Calculated properties

When Pb2ZrO4 (I4/mmm, No. 139) (at a pressure of 12 GPa) is calculated with TPSS, the volume is 14.6 Å³ per atom.
We ran DFT (PBEsol) on Ag6AlSn3 (Cm, No. 8) (same cell size and shape as Ag6AlGa3) and found that its mean distance to the nearest neighbour is 2.741 Å and its mean distance from the Sn site to its 12 nearest neighbours is 2.896 Å.
In the lab, unstrained ZnSnO3 (R3c) shows a band gap of 3.4 eV. When LN-type ZnSnO3 (uniaxial strain ε = +3.6% along [1-100]) is calculated with DSH, the theoretical smallest direct gap is 3.864 eV.
When Ta2Nb4As3P3 (Cm, No. 8) is calculated with r2SCAN meta-GGA, the volume is 16.7 Å³ per atom.
We ran AM05 on ordered Mg0.5Zn0.5PbTe2 (Pmm2, No. 25) and found that its mean electron mass is 0.29 electron masses.
We ran MACE-MPA-0 (machine-learned potential) on Fe2Pd7 (P-31m) (remark: without LO-TO splitting) and found that its top optical phonon is 227 cm⁻¹.
We ran DFT (PBEsol) on Li3AuS2 (R32) and found that its theoretical smallest direct gap is 3.003 eV.
When Eu2BiSb2 (Immm, No. 71) is calculated with DFT (PBEsol), the theoretical band gap is 0.00 eV.
We ran r2SCAN+rVV10 on ordered CrAl0.5In0.5Se3 (Cm, No. 8) (spin polarization neglected) and found that its lattice constant a is 17.48 Å, its lattice constant b is 3.630 Å, its lattice constant c is 6.636 Å, its density is 5.723 g/cm³ and its mean distance to the nearest neighbour is 2.427 Å.
We ran MACE-MPA-0 (machine-learned potential) on Ni2Au3CuSn6 (P-31m, No. 162) and found that its energy of formation is -0.20 eV per atom.
We ran DFT (PBEsol) on Sc2VAsO8 (Amm2) (+1.5% biaxial strain in the (001) plane) and found that its theoretical smallest direct gap is 3.130 eV.
When HfPtSSe3 (Pm, No. 6) is calculated with MACE-MPA-0+D3(BJ) (machine-learned potential), the shear modulus (Hill average) is 22.13 GPa, the Young's modulus (Hill average) is 57.19 GPa and the Poisson's ratio (Hill average) is 0.292.